Calculated properties

Ir2Si [Pnma] (600 K) was studied in r²SCAN, where its third- to second-order force ratio F3/F2 in percent at classical thermal displacements equals 24, its percentage share of four-phonon interactions in the scattering of heat-conducting phonons equals 11 and its 100 × κC/(κP + κC) equals 8.
Electrons in LaAlH6 [R-3m] was studied in r²SCAN with spin–orbit coupling, where its peak thermoelectric power factor per relaxation time at 300 K equals 20 ×10¹⁰ W/(m K² s), its peak thermoelectric power factor per relaxation time at 600 K equals 69 ×10¹⁰ W/(m K² s) and its peak thermoelectric power factor per relaxation time at 900 K equals 110 ×10¹⁰ W/(m K² s).